{"compound": "ordered Mg0.5Cd0.25Zn0.25O", "space_group": "Pm", "system": "+0.8% isotropic strain within the (001) plane", "method": "revPBE+D3(BJ)", "calculated minimum vertical band gap [eV]": 1.287}
{"compound": "CrWB2", "space_group": "Amm2", "method": "DFT-PBE", "DOS near E_F (about ±0.2 eV) [states/eV per atom]": 0.548, "mean Fermi velocity ⟨v_F⟩ [10⁵ m/s]": 4.314}
{"compound": "hexagonal GeSb2Te4", "space_group": "R-3m", "method": "rev-vdW-DF2", "DOS near E_F (about ±0.2 eV) [states/eV per atom]": 0.307}
{"compound": "TiVO4", "space_group": "Cm", "method": "DFT-PBE", "a [Å]": 12.14, "b lattice parameter [Å]": 3.753, "cell length c [Å]": 6.538, "density [g/cc]": 3.790, "average distance from each atom to its closest neighbor [Å]": 1.834, "angle β between the conventional lattice vectors a and c [°]": 106.6}
{"compound": "Al7Ga2P3As6", "space_group": "Cm", "system": "-4.5% [100] uniaxial strain, lateral dimensions fixed", "method": "DFT (LDA)", "direction-averaged hole mass m_h (harmonic mean) [m_0]": 0.243}
{"compound": "Hf2GeSiO8", "space_group": "I-4m2", "method": "DFT (r2SCAN)", "mean atomic volume [Å³ per atom]": 11.1}
{"compound": "orthorhombic zinc germanium nitride", "system": "under +3% shear between [001] and [010]", "method": "DFT-PBE", "direction-averaged hole mass m_h (harmonic mean) [m_0]": 0.491}
{"compound": "YSc2N3", "space_group": "P-3m1", "method": "DFT-PBEsol", "formation energy from the elements [eV atom⁻¹]": -1.98}